When O_i in TaC (tantalum carbide) (No. 225) (energetically favored site, oxygen surrounded by 1 C, supplied by H2O decomposition giving off H2) is calculated with r2SCAN (remark: not checked against measurements), the solution energy E_sol excluding zero-point energy is 4.48 eV and the solution energy E_sol including zero-point energy is 4.29 eV.
When one N2 molecule in Si2N2O glass (most favorable site in one cell, center to nearest glass atom 2.62 Å before insertion, shortest contact after insertion 2.55 Å for N–O) is calculated with rev-vdW-DF2 on r2SCAN+rVV10 geometries (remark: not checked against measurements; a learned potential made the glass; for the intact gas, which may also react with the glass), the solution energy (relative to the free gas, negative if bound) is 0.28 eV.
When In_Si in NiSi (nickel silicide) (No. 62) is calculated with r2SCAN (remark: not checked against measurements), the solution energy of In relative to bulk In and bulk Si is 1.27 eV.
We ran PBE0-D3(BJ) on r2SCAN+rVV10 geometries on one He atom in InGaZnO4 glass (most favorable site in one cell, center to nearest glass atom 2.2 Å before insertion, shortest contact after insertion 2.32 Å for He–O) (remark: not checked against measurements; a learned potential made the glass) and found that its solution energy (relative to the free gas, negative if bound) is 0.35 eV.
When Au_Hf in HfN (hafnium nitride) (No. 225) is calculated with PBEsol on r2SCAN geometries (remark: not checked against measurements), the solution energy of Au relative to bulk Au and bulk Hf is 6.22 eV.
We ran r2SCAN on r2SCAN+rVV10 geometries on one Ne atom in low-density SiO2 glass (most favorable site in one cell, center to nearest glass atom 3.05 Å before insertion, shortest contact after insertion 3.06 Å for Ne–O) (remark: not checked against measurements; the glass is a bond-switching model) and found that its solution energy (relative to the free gas, negative if bound) is -0.05 eV.
We ran RPBE on rescaled r2SCAN geometries on carbon trapped by the titanium vacancy in intermetallic TiAl3 (No. 139) (C coordinated by 4 Al and 1 Ti, vacancy formation energy included, C referenced to diamond and removed Ti to elemental Ti) (remark: not checked against measurements; a site further from the vacancy may bind it more) and found that its solution energy E_sol excluding zero-point energy is 3.22 eV.
When an added Zn atom in a-Al2SiO5 (for q = 0, averaged over cells with only the lowest-energy site of each counted) is calculated with PBEsol on r2SCAN geometries (remark: not checked against measurements; a learned potential made the glass), the solution energy with bulk zinc as the reference state is 1.45 eV and the incorporation energy relative to an isolated Zn atom is -0.13 eV.
When F trapped at a vacancy of Ru in RuAl (Pm-3m) (F next to 2 Al and 2 Ru, including the vacancy's formation, F taken from F2 gas, removed Ru referred to the pure element) is calculated with r2SCAN (remark: not checked against measurements), the solution energy E_sol excluding zero-point energy is -0.31 eV and the solution energy E_sol including zero-point energy is -0.30 eV.
We ran r2SCAN on r2SCAN+rVV10 geometries on one Ne atom in organosilicate glass (SiCOH) with one methyl group to three Si (modelled as Si30C10O55H30) (at one cell's lowest site, centred 3.03 Å from the nearest atom of the undisturbed glass, closest contact Ne to O 3.04 Å) (remark: not checked against measurements; the glass is a bond-switching model) and found that its solution energy (relative to the free gas, negative if bound) is -0.06 eV.
When an added Cu atom in a-SnO2 (net charge +2, Fermi energy at midgap, cell average over ground-state sites) is calculated with r2SCAN (remark: not checked against measurements; a learned potential made the glass), the solution energy with bulk copper as the reference state is -1.91 eV and the incorporation energy relative to an isolated Cu atom is -5.80 eV.
We ran r2SCAN on chlorine trapped by the iridium vacancy in intermetallic IrAl (No. 221) (Cl coordinated by 8 Al and 1 Ir, vacancy formation energy included, Cl referenced to Cl2 gas and removed Ir to elemental Ir) (remark: not checked against measurements; the real crystal is probably full of vacancies, unlike this ideal one) and found that its solution energy E_sol excluding zero-point energy is 4.57 eV and its solution energy E_sol including zero-point energy is 4.59 eV.